DFT-r2SCAN predicts that an O atom (bonded to 1 Ga and 3 Zn; to 2 Ga and 2 Zn without the defect; 2.93 Å from the defect) at an O vacancy holding one H (charge -1; as H on metal; the missing O was bonded to 1 In and 2 Zn; nearest metals Zn at 1.2 Å, In at 1.9 Å, Zn at 2.1 Å, Ga at 3.1 Å and Zn at 3.7 Å) in low-density amorphous InGaZnO$_4$ (5.53 g/cm³) (remark: not checked against measurements; a learned potential made the glass; metals trap two of the electrons, and in HSE06 such forms are almost never as stable as charge +1; includes a lasting rearrangement of the glass; without the cell's charged background, about 0.2 eV higher per unit of positive charge; with the core hole its sign may differ) has an initial-state O 1s binding energy relative to the average for oxygen in the defect-free film of 0.34 eV and an initial-state O 1s core-level binding energy shift relative to the same atom in the defect-free structure of 0.27 eV.